crystal; symmetry; system; functional; remark; result
WMo2Ni2; I4mm; -2.4% uniaxial strain along [001], other dimensions held; EAM (force field); doubtful: it relaxed to a cell whose proportions differ from the given one's by over 8%; "E_strain 6.951 meV atom⁻¹; tension-positive uniaxial stress -6.712 GPa"
Ge4 S1 Te3; #160; (0001) biaxial strain, ε = +1%; DFT-PBEsol; -; "E_strain 0.943 meV atom⁻¹; average in-plane stress (σ_xx + σ_yy)/2 (tensile > 0) 0.676 GPa"
Ni4AgPdSn8 intermetallic; #12; (001) biaxial strain, ε = -3%; DFT-PBEsol; doubtful; E_strain 19.09 meV atom⁻¹
rhombohedral perovskite BiAlO3; -; +1% biaxial strain parallel to (11-20), zero out-of-plane strain; DFT-PBEsol; -; "E_strain 1.783 meV atom⁻¹; average in-plane stress (σ_xx + σ_yy)/2 (tensile > 0) 3.033 GPa"
NbP2; C2/m; +3% biaxial strain in the (001) plane; optB88-vdW; -; "E_strain 23.89 meV atom⁻¹; average in-plane stress (σ_xx + σ_yy)/2 (tensile > 0) 7.603 GPa"
La2SnBr2 (lanthanum tin bromide); #166; (0001) biaxial strain, ε = +1%; PET-OMat-S+D3(BJ) (machine-learned potential); -; "E_strain 1.075 meV atom⁻¹; average in-plane stress (σ_xx + σ_yy)/2 (tensile > 0) 0.486 GPa"
Pt7Ni; Fm-3m; -2% uniaxial strain along [111]; MACE-MPA-0 (machine-learned potential); -; "E_strain 4.368 meV atom⁻¹; tension-positive uniaxial stress -4.614 GPa"
rhombohedral graphite (C); R-3m; +0.75% uniaxial strain along [11-20]; r2SCAN+rVV10; -; "E_strain 1.562 meV atom⁻¹; tension-positive uniaxial stress 7.860 GPa"
zircon-type LuVO4; #141; (001) biaxial strain, ε = -3%; DFT-r2SCAN; -; "E_strain 23.36 meV atom⁻¹; average in-plane stress (σ_xx + σ_yy)/2 (tensile > 0) -9.713 GPa"
CrSi2 (chromium silicide); #70; [010]–[100] shear strain: +1.12%; DFT (LDA); -; "E_strain 0.788 meV atom⁻¹; shear stress τ 1.975 GPa"
Sr2InBi5 intermetallic; #65; [100]–[010] shear strain: +4.5%; PET-OMat-S (machine-learned potential); -; "E_strain 3.148 meV atom⁻¹; shear stress τ 0.701 GPa"
Ba2CuAgSb2; P-6m2; -1% uniaxial strain along [11-20]; N12; -; "E_strain 0.716 meV atom⁻¹; tension-positive uniaxial stress -0.800 GPa"
Ge4 Si7 Sn1; #156; (0001) biaxial strain, ε = -1.5%; DFT-r2SCAN; -; "E_strain 5.870 meV atom⁻¹; average in-plane stress (σ_xx + σ_yy)/2 (tensile > 0) -2.890 GPa"
Mg3MoN4; Pmn21; -0.75% biaxial strain in the (010) plane; DFT-PBEsol; -; "E_strain 0.904 meV atom⁻¹; average in-plane stress (σ_xx + σ_yy)/2 (tensile > 0) -1.362 GPa"
scheelite-type BaWO4; #88; (001) biaxial strain, ε = -1.5%; DFT-PBEsol; -; "E_strain 3.123 meV atom⁻¹; average in-plane stress (σ_xx + σ_yy)/2 (tensile > 0) -1.762 GPa"
Nb2AuC (niobium gold carbide); #194; (11-20) biaxial strain, ε = +1%; MACE-MPA-0 (machine-learned potential); -; "E_strain 2.382 meV atom⁻¹; average in-plane stress (σ_xx + σ_yy)/2 (tensile > 0) 2.494 GPa"
MoO3; Cmcm; -1% uniaxial strain along [010]; BEEF-vdW; doubtful: it relaxed to a cell whose proportions differ from the given one's by over 8%; "E_strain 0.258 meV atom⁻¹; tension-positive uniaxial stress -0.230 GPa"
Mo3Te4 (molybdenum telluride); #148; (11-20) biaxial strain, ε = +0.8%; PET-MAD-S 1.6 (machine-learned potential); -; "E_strain 0.544 meV atom⁻¹; average in-plane stress (σ_xx + σ_yy)/2 (tensile > 0) 0.415 GPa"
Cd2InVAs4 (cadmium indium vanadium arsenide); #82; +1.5% biaxial strain parallel to (001), zero out-of-plane strain; PET-OMat-S (machine-learned potential); -; "E_strain 4.096 meV atom⁻¹; average in-plane stress (σ_xx + σ_yy)/2 (tensile > 0) 1.523 GPa"
NaBa4Ta3O12 (sodium barium tantalum oxide); #229; [110]–[001] shear strain: +1.5%; r2SCAN+rVV10; -; "E_strain 0.853 meV atom⁻¹; shear stress τ 1.297 GPa"
Ga1 H1 Si1 Sr1; #156; (10-10) biaxial strain, ε = +1.2%; rev-vdW-DF2; -; "E_strain 1.732 meV atom⁻¹; average in-plane stress (σ_xx + σ_yy)/2 (tensile > 0) 1.276 GPa"
Ba2MgS2Br2; I4/mmm; +3.6% biaxial strain in the (001) plane, other dimensions held; DFT (LDA); -; "E_strain 21.77 meV atom⁻¹; average in-plane stress (σ_xx + σ_yy)/2 (tensile > 0) 3.333 GPa"
In3Ga4AlAs8; Pm; -1% biaxial strain in the (010) plane; DFT-PBEsol; -; "E_strain 2.042 meV atom⁻¹; average in-plane stress (σ_xx + σ_yy)/2 (tensile > 0) -1.232 GPa"
Co2Pd2Ni3 intermetallic; #8; [010]–[100] shear strain: +4.5%; EAM (force field); -; "E_strain 6.641 meV atom⁻¹; shear stress τ 3.859 GPa"
Sr5Ag; P4/mmm; +2% biaxial strain in the (100) plane; PET-MAD-S 1.6 (machine-learned potential); -; "E_strain 4.583 meV atom⁻¹; average in-plane stress (σ_xx + σ_yy)/2 (tensile > 0) 0.764 GPa"
TiNbN2 (titanium niobium nitride); #123; (001) biaxial strain, ε = +0.8%; PET-MAD-S 1.6 (machine-learned potential); -; "E_strain 2.481 meV atom⁻¹; average in-plane stress (σ_xx + σ_yy)/2 (tensile > 0) 4.774 GPa"
stannite Cu2CdGeSe4; #121; (100) biaxial strain, ε = -4.5%; PET-OMat-S+D3(BJ) (machine-learned potential); -; "E_strain 16.79 meV atom⁻¹; average in-plane stress (σ_xx + σ_yy)/2 (tensile > 0) -2.680 GPa"
Al2 Ga1 In5 N2 P6; #8; under uniaxial strain of +2% in the [001] direction, other dimensions fixed; DFT-r2SCAN; -; "E_strain 3.683 meV atom⁻¹; tension-positive uniaxial stress 2.882 GPa"
C2 Ge3 Si3; #25; -1.2% strain applied along the [001] axis; CHGNet 0.3.0 (machine-learned potential); doubtful: it relaxed to a cell whose proportions differ from the given one's by over 8%; "E_strain 0.552 meV atom⁻¹; tension-positive uniaxial stress -1.001 GPa"
Ti2WSn intermetallic; #63; [010]–[001] shear strain: +2.25%; PET-OMat-S (machine-learned potential); -; "E_strain 1.488 meV atom⁻¹; shear stress τ 1.220 GPa"
RaN2 (radium nitride); #15; (010) biaxial strain, ε = -1.5%; PET-MAD-S 1.6 (machine-learned potential); -; "E_strain 1.493 meV atom⁻¹; average in-plane stress (σ_xx + σ_yy)/2 (tensile > 0) -0.781 GPa"
PtCu3; Pmm2; -2% uniaxial strain along [010]; PET-OMat-S (machine-learned potential); -; "E_strain 3.323 meV atom⁻¹; tension-positive uniaxial stress -4.095 GPa"